Compound & Space group & System & Method & Remark & Total mass-weighted distortion ΔQ (0/-1) [amu^½ Å] & Maximum ionic displacement between the 0 and -1 charge states [Å] \\
\hline
monoclinic HfO2 & P21/c & interstitial H next to interstitial H, net spin 0 μB at charge 0 and 1 μB at charge -1 & hybrid DFT (HSE06) & one charge is never the lowest (negative U) & 2.28 & 0.93 \\